Computed values

With GGA-PBEsol, we obtain for monoclinic La3NPSb (P2_1/m) (remark: without LO-TO splitting) a highest-frequency Γ mode without LO–TO splitting of 514 cm-1.
Calculations on neutral zinc on the magnesium site (site 1 of 2) in trigonal Mg2Zn4SSe5 (P3m1) (48-atom cell, μ_i = μ_i(pure element)) with r2SCAN meta-GGA yield an E_f of 1.2 eV.
Calculations on the (001) monoclinic In6GaBi2 surface (C2/m) (7.9 Å slab) with r²SCAN+D4+SOC yield a WF of 3.8 eV.
With r2SCAN meta-GGA, we obtain for a calcium-on-barium substitution (site 1 of 2) in trigonal NaBa3Ru2O9 (P-3m1) (1/6 substitution) a mean density of states in a window of roughly ±0.4 eV centred on E_F of 0.637 states/eV per atom.
Calculations on orthorhombic HfZrN2 (Pmmn) with GGA-PBEsol yield a formation energy per atom of -1.9 eV per atom.
Calculations on a barium-on-cesium substitution in rhombohedral CsK2Au3Sb2 (R-3m) (1/4 substitution) with PET-MAD-S 1.6 (machine-learned potential) yield a substitutional energy of -0.7 eV.
Calculations on a neutral O vacancy (site 2 of 4) in AgNiSO4F (P-1) (32-atom cell, from the pure elements) with r2SCAN meta-GGA yield an E_f of 2.8 eV.
Calculations on the neutral aluminum vacancy (site 1 of 2) in orthorhombic InAl3P2As2 (Amm2) (calculated in a cell of 32 atoms) with r2SCAN meta-GGA yield an average outward movement of the atoms coordinating the defect site of -0.507 Å and a maximum displacement of a host atom from its unrelaxed position of 1.996 Å.
With r2SCAN meta-GGA, we obtain for the neutral magnesium self-interstitial in D019 Mg3Y (Y-rich case, periodic cell with 24 atoms) an E_f of 1.6 eV.
With GGA-PBEsol, we obtain for a neutral Ti-on-Mo antisite (site 1 of 5) in Ti2VMo5N4 (Pmm2) (24-atom cell) a mean density of states in a window of roughly ±0.4 eV centred on E_F of 0.560 states/eV per atom.
With HSE06 hybrid DFT, we obtain for a zinc-on-indium substitution in triclinic Pt4Pd5In4 (P-1) (1/8 substitution) (remark: doubtful: it includes the strain energy of another functional's geometry) a substitutional energy of 0.2 eV.
Calculations on a barium-on-potassium substitution in hexagonal K2AgCuTe2 (P-6m2) (1/8 substitution) with r²SCAN+rVV10 (remark: doubtful) yield a substitutional energy of -0.3 eV.
With HSE06 hybrid DFT, we obtain for CdZnSn2Sb4 (Ama2) a computed bandgap energy of 0.0 eV.
Calculations on a silicon-on-carbon substitution (site 1 of 3) in hexagonal silver carbonate (P-6) (1/6 substitution) with r2SCAN meta-GGA yield a unit-cell parameter a of 9.216 Å, a c-axis length of 3.261 Å, an average of the 3 shortest interatomic distances from the doping site of 1.572 Å and a volumetric strain based on volume per atom of 3.011 %.
Calculations on monoclinic SrRh2As2 (P2_1/c) with DFT-LDA yield a mean density of states in a window of roughly ±0.4 eV centred on E_F of 0.435 states/eV per atom.
With HSE06 hybrid DFT, we obtain for the (10-10) trigonal MgZn5Se4Te2 surface (P31m) (18.5 Å slab) a mean NN distance of 2.488 Å, a geometric slab thickness excluding atomic radii of 17.23 Å and a shortest nearest-neighbor distance of 2.381 Å.
Calculations on a (100) film of BaZn2Sb2 (about 13 Å thick (on the ordered crystal's own axes)) with r2SCAN meta-GGA yield a WF of 3.7 eV.
Calculations on the neutral strontium self-interstitial in tetragonal SrCa2YPd (P4/mmm) (30-atom cell, μ_i = μ_i(pure element)) with r²SCAN+SOC (remark: doubtful: it includes the strain energy of another functional's geometry) yield an E_f of 0.7 eV.
Calculations on rhombohedral GST124 (R3m) with optB88-vdW yield a computed widest gap in the density of states around E_F of 0.343 eV and a computed HOMO-LUMO gap of 0.343 eV.
Calculations on Ge substituting for In in antiperovskite Sc3InN (Pm-3m) (1 in 7) with HISS yield a mean density of states in a window of roughly ±0.4 eV centred on E_F of 0.406 states/eV per atom.
Calculations on the (100) tetragonal NpRu2Si2 surface (I4/mmm) (4.1 Å slab) with DFT-LDA yield a WF of 4.8 eV.
With vdW-DF-cx, we obtain for the (110) cubic Co2ZnSi surface (Fm-3m) (5.9 Å slab) a mean density of states in a window of roughly ±0.2 eV centred on E_F of 0.926 states/eV per atom.
Calculations on a copper-on-nickel substitution in tetragonal Ru3IrNiAl5 (P4mm) (1/4 substitution) with AM05 (remark: doubtful: it includes the strain energy of another functional's geometry) yield a substitutional energy of 0.6 eV.
Calculations on a neutral Cu-on-Si antisite in Cu6InSi (Pmm2) (32-atom cell) with GGA-PBEsol yield a mean density of states in a window of roughly ±0.4 eV centred on E_F of 0.300 states/eV per atom.
Calculations on monoclinic TaNbWMo3 (P2_1/m) with SevenNet-l3i5 (machine-learned potential) yield a formation energy per atom of -0.1 eV per atom.
With HSE06 hybrid DFT, we obtain for the (101) surface of Hf5Fe4Zn (P4/mmm) (12.2 Å film) a mean density of states in a window of roughly ±0.2 eV centred on E_F of 0.439 states/eV per atom.
Calculations on the (100) orthorhombic ScBiO3 surface (Pnma) (8.8 Å slab) with r2SCAN meta-GGA yield a surface energy σ of 1.0 J m-2.
Calculations on trigonal KNaPH (P3m1) with GGA-PBEsol yield a conduction-band effective mass of 0.27 m0.
With GGA-PBEsol, we obtain for rhombohedral CaMg2V2O8 (R3m) (remark: doubtful) a conduction-band effective mass of 4.67 m0.
Calculations on a selenium-on-oxygen substitution in alpha-quartz germania (16.7% Se doping) with HSE06 hybrid DFT yield a computed widest gap in the density of states around E_F of 3.162 eV and a computed HOMO-LUMO gap of 3.162 eV. Experimentally, undoped GeO2 (hexagonal, quartz type, P3121) has a band gap of 6.6 eV.
Calculations on the (10-10) surface of FeCo3Pd2 (P-3m1) (6.8 Å film) with r2SCAN meta-GGA yield a magnetic moment of 1.6 μB per atom.
With HSE06 hybrid DFT, we obtain for the neutral molybdenum vacancy (next to 2 C and 1 N) in monoclinic Mo2Ru2CN (Pm) (36-atom cell, μ_i = μ_i(pure element)) (remark: doubtful: it includes the strain energy of another functional's geometry) an E_f of 2.9 eV.